DFT results

1. tetragonal Bi2 Ge2 In1 Pt7 (I4/mmm): r²SCAN orbital-resolved DOS at EF for Pt 5d (eV⁻¹ per Pt atom) 0.38, orbital-resolved DOS at EF for In 5s (eV⁻¹ per In atom) 0.35, orbital-resolved DOS at EF for In 5p (eV⁻¹ per In atom) 0.22, orbital-resolved DOS at EF for Ge 4s (eV⁻¹ per Ge atom) 0.052, orbital-resolved DOS at EF for Ge 4p (eV⁻¹ per Ge atom) 0.56, orbital-resolved DOS at EF for Bi 6s (eV⁻¹ per Bi atom) 0.050